Calculated properties

LAK gives the In2AlSb3(11-20) surface in P3m1 (9.1 Å film) (remark: doubtful: it includes the strain energy of another functional's geometry) a surface formation energy of 0.46 J m⁻².
LDA gives the PtNiGe2(010) surface in P2_1/m (7.2 Å film) (remark: doubtful: it includes the strain energy of another functional's geometry) a surface formation energy of 1.65 J m⁻².
PBEsol gives the Cu3Sn(0001) surface in P6_3/mmc (6.4 Å film) a surface formation energy of 1.15 J m⁻².
PBEsol gives the SrNi2Ge2(101) surface in I4/mmm (11.5 Å film) a surface formation energy of 1.18 J m⁻².
PBEsol gives the FeSi-type PdAl(001) surface (7.4 Å film) (remark: doubtful: it includes the strain energy of another functional's geometry) a surface formation energy of 1.61 J m⁻².
SevenNet-l3i5 (machine-learned potential) gives the inverse Heusler Fe2NiSi(110) surface (5.9 Å film) a surface formation energy of 1.43 J m⁻².
non-SCC DFTB (tight binding) predicts that the (110) surface of stishovite (SiO2) in P42/mnm (14.7 Å film) has a surface formation energy of 0.66 J m⁻². In the lab, SiO2 (phase not stated) shows a mean surface energy of 0.307 J/m² (silica).
PET-OMAD-S (machine-learned potential) gives the A7 antimony(11-20) surface (10.9 Å film) a surface formation energy of 0.55 J m⁻².